First-principles data

We ran r2SCAN + dilute-defect thermodynamics on aluminum on the lutetium site in Al3Lu (Pm-3m) (remark: not checked against measurements) and found that its effective (Arrhenius) formation energy at 300 °C (stoichiometric crystal) is 1.74 eV, its effective (Arrhenius) formation energy at 300 °C (0.2 at.% excess Al) is 0.00 eV and its effective (Arrhenius) formation energy at 300 °C (0.2 at.% excess Lu) is 3.98 eV.
When wurtzite-structure AlN with 33.3% of its cation sites occupied by Sb (σ = 0, single SQS configuration, Al32Sb16N48) is calculated with HSE (remark: the same calculation in r2SCAN+rVV10 missed its lab check; linear only in small fields; functionals disagree widely), the electromechanical coupling kt² is 0.7 %.
When a C atom (bonded to 2 H, O and C; one of 4 alike) of intact adsorbed Si(OEt)4 on clean α-Al2O3(0001) slab (adsorbed at an areal density of 0.73/nm²) is calculated with HSE06 ΔSCF on r2SCAN+rVV10 geometries (remark: not checked against measurements), the core-level C 1s binding-energy shift (relative to C bonded to 2 H, O and C in gaseous Si(OEt)4) is 0.13 eV.
When HCl on clean RuAl(110) (non-dissociative adsorption, θ = 1.00 nm⁻²) is calculated with r2SCAN+rVV10 (remark: at best metastable, as a reacted form is lower in r2SCAN+rVV10), the net Bader charge on the adsorbate is 0.02 e and the work function change on adsorption is -0.46 eV.
When the etch step (*Si)2SiF2 + HF(g) + H2O(g) → (*Si)SiF3 + *SiH + H2O(g) (HF breaking the Si-Si back bond, with H2O as the proton's relay; once the site has reacted with 1 HF) on Si0.5Ge0.5(100)-(2×1), with one H on each dimer atom (at the Si that starts bonded to F at 1.60, F at 1.61, Si at 2.34 and Si at 2.35 Å, whose 2.35 Å bond breaks, 1.22 nm² cell) is calculated with r2SCAN+rVV10 (remark: one random arrangement of the alloy), the Si-F distance at the transition state (a bond that the reaction forms) is 1.63 Å, the O-H distance at the transition state (a bond that the reaction forms) is 0.99 Å, the Si-H distance at the transition state (a bond that the reaction forms) is 2.03 Å, the F-H distance at the transition state (a bond that the reaction breaks) is 2.72 Å, the O-H distance at the transition state (a bond that the reaction breaks) is 1.08 Å and the Si-Si distance at the transition state (a bond that the reaction breaks) is 2.88 Å.
When heavily tin-doped 3C-SiC (F-43m, doping concentration 3.0×10²¹ cm⁻³, 6.25% Si-site substitution) (without spin-orbit coupling, periodic arrangement of neutral dopant atoms, undoped bulk r2SCAN cell dimensions) is calculated with LAK on r2SCAN geometries (remark: not checked against measurements), the shift of the valence band edge on doping (aligned at the host's cores) is 0.036 eV, the spectral weight kept by the valence band edge is 90 %, the share of the valence band edge on Sn is 5.5 %, the shift of the conduction band edge on doping (aligned at the host's cores) is 0.001 eV, the spectral weight kept by the conduction band edge is 96 % and the share of the conduction band edge on Sn is 8.3 %.
We ran GGA-PBEsol on the jump of one host Ni atom into a neighboring Ni vacancy in Al3Ni (Pnma) (4.07 Å jump with fractional vector 0.26, 0.5, 0.11) (remark: not checked against measurements; the jump passes through an intermediate minimum) and found that its energy barrier is 2.82 eV.
When H2O adsorbed on W(110), with half a layer of O in threefold hollows (2×1) (coverage 0.88 per nm², intact) is calculated with rev-vdW-DF2, the shortest bond from adsorbate O to surface W is 2.31 Å.
When the reaction Al(N(CH3)2)2Cl* → Al(N(CH3)2)Cl* + N(CH3)2* on Al/Ni-terminated NiAl(110) is calculated with RPBE//rev-vdW-DF2 (remark: close to its periodic image, so may depend on the cell's size), the activation barrier from the adsorbed reactant is 0.77 eV and the energy of the transition state relative to the gas-phase reactant is -0.27 eV.
We ran r2SCAN-D4/SMD//B3LYP-D4 on the aqueous cleavage of the Si-N bond of SiF3-NHSiH3 (a cluster model of silicon nitride) by acid hydrolysis with H3O⁺ (3 further explicit waters, etchant at 1 mol/L, associative path) (remark: this method missed its lab check; a structure keeps a stray imaginary mode; probably too high, as the hydronium must stay beside the bond) and found that its Gibbs energy of the second intermediate relative to the separated reactants (adduct, 25 °C) is 2.3 kJ/mol.
When one added water molecule (whole or as two hydroxyls) in amorphous In-Zn oxide (In:Zn = 5:1) (at a site beside a void where it rests at charge 0 as two hydroxyls, with O bonded to In at 2.14 Å, In at 2.16 Å, and O bonded to In at 2.29 Å, In at 2.29 Å, In at 2.34 Å, Fermi level at the conduction band minimum, against water vapour) is calculated with HSE06 (relaxed in HSE06) (remark: a learned potential made the glass; not checked against measurements, and a related check on crystals missed; without dispersion; one site in one model; includes a lasting rearrangement of the glass), the formation energy (charge 0) is -0.93 eV.
When an O atom (bonded to 2 Ga and 1 Zn; 2.93 Å from the defect) at interstitial H (charge -1; as H on metal; nearest metals Ga at 1.6 Å, Zn at 2.4 Å, Ga at 3.0 Å, Ga at 3.2 Å and Zn at 3.3 Å) in amorphous Ga-Zn-O with Ga:Zn = 1:1 is calculated with LAK on r2SCAN geometries (remark: such values missed their lab check; a learned potential made the glass; usually not the lowest form at this charge), the quadrupole coupling C_Q of ¹⁷O is 4.72 MHz.